1. an N dangling bond (backed by two Si and one Ga) with O in place of the N near the interface of Si3N4 on the polar faces of Al0.25Ga0.75N, 1.4 Å into the amorphous Si3N4 from interface 1, the metal face, (0001), of Al0.25Ga0.75N against Si3N4: TASK (remark: one site in one model; the defect moves or rebonds away from this site; its depth differs with its charge; the same calculation in HSE06 missed its lab check) (0/-2) charge transition level above the VBM of Al₀.₂₅Ga₀.₇₅N 3.50 eV
2. O vacancy near the SiO₂/polar-Al₀.₂₅Ga₀.₇₅N interfaces, 2.7 Å into the amorphous SiO2 from interface 2, the N face, (000-1), of Al0.25Ga0.75N against SiO2, at a site bonded to 2 Si: DFT-HSE06 (remark: one site in one model; a metastable level; not converged with the cell's size; this method missed its lab check) (+1/0) charge transition level above the VBM of Al₀.₂₅Ga₀.₇₅N 2.58 eV, E_C − E_t (+1/0, Al₀.₂₅Ga₀.₇₅N) 1.14 eV, (+1/0) charge transition level above the VBM of amorphous SiO₂ 3.43 eV, energy from the +1/0 transition level up to the amorphous SiO₂ CBM 4.04 eV